Calculated properties

compound; system; theory; remark; host-band free-carrier density normalised to the dopant density
O-substituted AlSb (F-43m, 3.12% O occupancy on the Sb site, 5.4×10²⁰ cm⁻³); neutral dopants repeated periodically, r2SCAN-rVV10 lattice constants of the undoped host, site symmetry 3m, SOC neglected; TASK on r²SCAN geometries; "not checked against measurements; one dopant per cell can't show mixed charge states"; 0.00